Calculated properties

According to ωB97M-V//r2SCAN+rVV10 with a CCSD(T) cluster correction, the etch step (*NH)3SiF + CH3F(g) → (*NH)2SiF2 + *NH(CH3) (CH3F breaking the Si-N back bond; NH in place of three of the site's O neighbours) on SiO2(101) (α-cristobalite) with a surface hydroxyl density of 4.9 nm⁻² in the form of single silanols (1.63 nm² cell) (remark: r2SCAN+rVV10 missed its lab check on barriers) has a ΔE‡ relative to the adsorbed state of 2.87 eV, an energy of the transition state relative to the isolated reactants of 2.50 eV and an Eb,rev of 3.07 eV.
According to optB88-vdW//r2SCAN+rVV10, the reaction CH3O3S* + H* → MeSO3H at a full inhibitor layer of methanesulfonic acid (bound by MeSO3H + OH* → CH3SO3* + H2O; 4.2 per nm²) on OH-terminated amorphous HfO2 (6.7 OH nm⁻²) (1.19 nm² cell) (remark: r2SCAN+rVV10 missed its lab check on layers' densities and losses; a higher saddle may lie on the way; one patch of a glass that a learned potential made) has an activation energy of 1.13 eV.
According to HSE06-D3(BJ)//r2SCAN+rVV10, the etch step (*Si)SiF3 + HF(g) → *SiH + SiF4(g) (HF breaking the last Si-Si back bond) on Si(111) with one H bonded to every outermost Si atom (1.15 nm² cell) (remark: r2SCAN+rVV10 missed its lab check on barriers) has a ΔE‡ relative to the adsorbed state of 1.63 eV, an energy of the transition state relative to the isolated reactants of 1.44 eV and an ETS − E_products(ads) of 2.58 eV.
At the HSE06-D3(BJ)//r2SCAN+rVV10 level, the reaction SiH2* → Si* + H2(g) (elimination from an adsorbed fragment; the group's H leaves with one of its own H atoms) bridging neighbouring atoms of two dimers in one row (Ge and Ge) on otherwise H-covered Si(001)-2×1, with its top layer of Ge (2.36 nm² cell) (remark: not checked against measurements) shows an activation barrier of 2.02 eV and a barrier for the back reaction of the adsorbed products of 0.82 eV.
At the r2SCAN+rVV10 level, the reaction SiMe3Cl → C3H8ClSi* + H* (by C-H scission; SiMe3Cl = chlorotrimethylsilane) on bare (110) face of molybdenum (1.12 nm² cell) (remark: this method missed its lab check on barriers) shows a ΔE‡ (from the adsorbed state) of 0.58 eV and an apparent barrier (transition state vs. separated reactants) of -0.22 eV.
At the rev-vdW-DF2//r2SCAN+rVV10 level, the reaction Zr(NMe2)4 → C8H23N4Zr* + H* (by C-H scission; Zr(NMe2)4 = tetrakis(dimethylamido)zirconium) on bare (111) face of copper (0.88 nm² cell) (remark: r2SCAN+rVV10 missed its lab check on barriers; crowded by its periodic images) shows a ΔE‡ (from the adsorbed state) of 0.75 eV and an apparent barrier (transition state vs. separated reactants) of -0.68 eV.
According to r2SCAN+rVV10, the reaction N-H* + SiMe2(C2H4CF3)(NMe2) → N-SiMe2(C2H4CF3)* + HNMe2 (SiMe2(C2H4CF3)(NMe2) = (dimethylamino)dimethyl(3,3,3-trifluoropropyl)silane) on a-Si3N4 with 4.3 NH2/nm² and 4.3 NH/nm² (1.16 nm² cell) (remark: this method missed its lab check on barriers; its edge-sharing tetrahedra may be unusually reactive; one patch of a glass that a learned potential made; the slab has a lower form) has a ΔE‡ (from the adsorbed state) of 1.38 eV and an apparent barrier (transition state vs. separated reactants) of 0.49 eV.
According to ωB97M-V//r2SCAN+rVV10, the reaction Hf(NMe2)4 → Hf(NMe2)3* + NMe2* (dissociative adsorption) on bare AlN(10-10) (0.93 nm² cell) (remark: r2SCAN+rVV10 missed its lab check on barriers; a barrierless path may exist; a higher saddle may lie on the way; a lower path may exist; crowded by its periodic images; the saddle covers only a later part of the step) has an activation barrier relative to the start of the reaction pathway of 0.32 eV, an apparent activation energy (TS relative to the separated reactants) of -5.52 eV and an energy barrier of the reverse step of 0.18 eV.
At the ωB97M-V//r2SCAN+rVV10 level, the reaction C3H9OSi* + H* → C3H10OSi at a full inhibitor layer of (diethylamino)trimethylsilane (bound by SiMe3(NEt2) + H* → SiC3H9* + C4H11N; 2.7 per nm²) on amorphous Al2O3 with 7.2 OH per nm² (1.11 nm² cell) (remark: r2SCAN+rVV10 missed its lab check on layers' densities and losses; one patch of a glass that a learned potential made; the slab has a lower form) shows an activation energy of 0.55 eV, a ΔEr (products adsorbed on the surface) of 0.30 eV, a reaction energy including product desorption of 1.49 eV and a by-product desorption energy of 1.19 eV.
At the optB88-vdW//r2SCAN+rVV10 level, the reaction Ru(dmbd)(CO)3 → C9H9O3Ru* + H* (by C-H scission, on the surface's metal atoms; Ru(dmbd)(CO)3 = tricarbonyl(2,3-dimethylbutadiene)ruthenium) on Ru(0001) + (2×2)-O_hcp at θ = 1/4 (1.01 nm² cell) (remark: r2SCAN+rVV10 missed its lab check on barriers) shows a ΔE‡ (from the adsorbed state) of 1.66 eV and an apparent barrier (transition state vs. separated reactants) of -1.16 eV.
At the ωB97M-V//r2SCAN+rVV10 level, the reaction O-Hf(C5H5)(NMe2)2* + H2O → O-Hf(C5H5)(NMe2)(OH)* + HNMe2 (co-reactant's ligand exchange; following O-H* + HfCp(NMe2)3 → O-Hf(C5H5)(NMe2)2* + HNMe2; the grafted Hf is bonded to two O of the surface) on hydroxylated monoclinic ZrO2(-111) with 4.5 bridging OH/nm² (1.33 nm² cell) (remark: r2SCAN+rVV10 missed its lab check on barriers; a higher saddle may lie on the way; the barrier may be largely the molecule's release from another site) shows a transition-state energy relative to the adsorbed state of 0.82 eV, an apparent activation energy (TS relative to the separated reactants) of -0.35 eV, a barrier for the back reaction of the adsorbed products of 1.19 eV and an effective energy barrier including the desorption step (largest climb from any state to any later state) of 1.08 eV.
At the rev-vdW-DF2//r2SCAN+rVV10 level, the reaction PH3(g) → PH2* + H* (dissociative adsorption) at the two atoms of one dimer (bare Si and bare Si) on clean Si(001)-(2×1) surface with a nearby As atom in the nearest equivalent top site without a bond to the reaction site (2.36 nm² cell) (remark: r2SCAN+rVV10 missed its lab check on barriers; the adsorbed state is at another site) shows a transition-state energy relative to the adsorbed state of 0.73 eV.
According to r2SCAN+rVV10, the reaction SiCl4(g) → SiCl3* + Cl* (dissociative adsorption; SiCl3 goes to the C atom and Cl to the Si atom) at an atom of a step's edge and the lower terrace's nearest (bare C and bare Si) on otherwise H-terminated 4H-SiC(0001) with bilayer steps (2.62 nm² cell) (remark: this method missed its lab check on barriers) has a transition-state energy relative to the adsorbed state of 0.18 eV, an apparent activation energy (TS relative to the separated reactants) of -0.18 eV, an energy barrier of the reverse step of 2.08 eV and an overall activation energy, largest rise from any state to a later one of 0.18 eV.
At the r2SCAN on r2SCAN+rVV10 geometries level, the reaction Si-Si + NH3 → Si-NH2 + H-Si of one molecule with one Si-Si bond in a-Si:H with 10 at.% H (H12Si108 model) (at one 2.45 Å bond picked for a low product, with the attacked Si bonded to 1 H and 3 Si, and the leaving Si to 4 Si at angles of 109°, 119° and 122° to the bond) (remark: barely checked against measurements; a learned potential made the glass; other bonds change too; probably about 0.2 eV too low, to judge by coupled cluster on molecules; the highest of 2 saddles; includes the molecule's move from another atom, where it may react more easily) shows a ΔE‡ relative to the molecule's lowest minimum beside the bond of 1.83 eV.
According to ωB97M-V//r2SCAN+rVV10, the reaction AsH3(g) → AsH2* + H* (dissociative adsorption; AsH2 goes to the Ga atom and H to the As atom) at two bonded surface atoms (bare Ga and bare As) on clean Al0.5Ga0.5As(110) (1.36 nm² cell) (remark: r2SCAN+rVV10 missed its lab check on barriers; one random arrangement of the alloy) has a transition-state energy relative to the adsorbed state of 1.54 eV, an apparent activation energy (TS relative to the separated reactants) of 0.86 eV and an energy barrier of the reverse step of 1.57 eV.
According to rev-vdW-DF2//r2SCAN+rVV10, the reaction Cl* + H* → HCl(g) (recombinative desorption; both atoms leave one Ge atom) with both atoms from the first of two neighbouring top atoms that aren't dimerised (GeH-Cl and GeH-H) on otherwise H-covered Ge(001)-(2×1) with an in-plane strain of −3.0% (2.41 nm² cell) (remark: r2SCAN+rVV10 missed its lab check on barriers) has an activation barrier of 1.59 eV and a barrier for the back reaction of the adsorbed products of 0.69 eV.
According to HSE06-D3(BJ)//r2SCAN+rVV10, the reaction Ga(C2H5)3(g) → Ga(C2H5)2* + C2H5* (dissociative adsorption; Ga(C2H5)2 goes to the P atom and C2H5 to the In atom) at two top atoms that surface each other across a trough (bare In and bare P) on unpassivated clean InP(110) surface (1.47 nm² cell) (remark: r2SCAN+rVV10 missed its lab check on barriers) has a transition-state energy relative to the adsorbed state of 0.21 eV, an apparent activation energy (TS relative to the separated reactants) of -1.52 eV and an energy barrier of the reverse step of 0.06 eV.
According to rev-vdW-DF2//r2SCAN+rVV10, the etch step *ZnF + HF(g) → *ZnF-F + H (on 1 O) (HF splitting its H-F bond) on fluorinated wurtzite ZnO(0001), with 5.6 bridging F per nm² (at a site with one O that starts bonded to Zn at 1.93, Zn at 1.93, Zn at 1.93 and Zn at 1.98 Å, 1.08 nm² cell) (remark: not checked against measurements; a barrierless path may exist; the polar slab has an unscreened field) has an intrinsic activation barrier (referenced to the adsorbed reactants) of 1.27 eV, an E(TS) − E(separated reactants) of 0.36 eV and an Ea (reverse) of 0.50 eV.
At the r2SCAN+rVV10 level, the reaction Hf(NMe2)4 → Hf(NMe2)3* + NMe2* (dissociative adsorption) on bare bixbyite In2O3(111) (1.78 nm² cell) (remark: this method missed its lab check on barriers; a higher saddle may lie on the way; the saddle covers only a later part of the step) shows a transition-state energy relative to the adsorbed state of 0.95 eV, an apparent activation energy (TS relative to the separated reactants) of -2.41 eV and an overall activation energy, largest rise from any state to a later one of 0.95 eV.
At the r2SCAN+rVV10 level, the reaction Ru(EtCp)(dmpd) → C14H19Ru* + H* (by C-H scission; Ru(EtCp)(dmpd) = (2,4-dimethylpentadienyl)(ethylcyclopentadienyl)ruthenium) on bare (110) face of tungsten (1.13 nm² cell) (remark: this method missed its lab check on barriers; crowded by its periodic images; from a constrained structure, not a true saddle; the adsorbed molecule has a nearly broken bond) shows a ΔE‡ (from the adsorbed state) of 2.24 eV.
According to optB88-vdW//r2SCAN+rVV10, the reaction EtOH → OEt* + H* (by O-H scission; EtOH = ethanol) on clean C54-TiSi2(001) (1.57 nm² cell) (remark: r2SCAN+rVV10 missed its lab check on barriers; the slab has a lower form) has a ΔE‡ (from the adsorbed state) of 0.50 eV and an apparent barrier (transition state vs. separated reactants) of -0.70 eV.